Calculated properties

Q: What does DFT (r2SCAN) give for the Y(Hf) defect in HfNb3C4 (R-3m, #166) (1 out of 4)?
A: The a-axis lattice constant is 3.206 Å, the c lattice constant is 31.48 Å, the average distance from the dopant site to its 6 nearest neighbors is 2.376 Å and the change in average atomic volume is 1.402 %.

Q: What does DFT (PBEsol) give for a LiRhAl2(110) slab (Fm-3m, #225) (slab thickness = 10.6 Å)?
A: The average nearest-neighbour interatomic distance is 2.537 Å, the slab thickness between the outermost nuclei is 9.230 Å and the shortest interatomic distance d_min is 2.475 Å.

Task: estimate the DFT (PBE) result for ordered TaAs0.5P0.5 (Imm2, #44).
Answer: DOS within ~0.2 eV of EF 0.141 states/eV per atom, VRH shear modulus G 106.1 GPa and isotropic Young's modulus in the Voigt–Reuss–Hill (VRH) scheme 268.2 GPa

Task: estimate the SCAN result for Li2O (Fm-3m).
Answer: calculated VBM–CBM gap 5.7 eV
Measurements on it find a band gap of 8.0 eV (single crystal).

Q: What does DFT (PBE) give for the Se(Ge)^{0} defect (next to 2 S and 1 Se) in a sheet of ordered GeS0.5Se0.5 (supercell size: 32 atoms) (remark: doubtful)?
A: The electron affinity (EA) is 3.8 eV.

Task: estimate the DFT (PBEsol) result for cubic CoSe2 (Pa-3).
Answer: DOS within ~0.4 eV of EF 0.662 states/eV per atom, near-EF spin polarization 5.78 % and highest spin moment of any atom 0.516 μ_B

Q: What does DFT (PBE) give for the (10-10) surface plane of carborundum (SiC) (P63/mmc, #194) (slab thickness = 5.0 Å)?
A: The surface energy is 2.6 J m-2.
As measured, SiC (phase not stated) has a mean surface energy of 2.8 J/m² (ceramic).

Q: What does DFT (PBE) give for Al substituting for Fe (site 1 of 4) in NiFe (P4mm) (12.5% Al)?
A: The a-axis lattice constant is 2.526 Å, the c lattice constant is 14.27 Å, the average distance from the dopant site to its 12 nearest neighbors is 2.543 Å and the change in average atomic volume is 0.725 %.